Computed values

Compound & Symmetry & Functional & Result \\
\hline
Ra3MnN3 & P63/m & r2SCAN+rVV10 & EFG V_zz (Ra) 19.3 ×10²¹ V/m²; quadrupole asymmetry parameter for radium 0.31; EFG V_zz (Mn) 4.73 ×10²¹ V/m²; quadrupole asymmetry parameter for manganese 0.00; size of the Mn NMR quadrupolar coupling C_Q 37.8 MHz; position of the highest-frequency peak in the manganese NQR spectrum 11.3 MHz \\
MgRh6Ge4 & P-6m2 & DFT (r2SCAN) & V/N 15.1 A^3/atom \\
Sr3CoSb2O9 & C2/m & r2SCAN+U & effective electron mass in the b direction 0.40 m_e; m_e* (4° from [001]) 0.42 m_e; m_e* at 4° from the (100) plane normal 0.47 m_e \\
V2WRu9 & R3m & DFT (r2SCAN) & bulk modulus B 302 GPa \\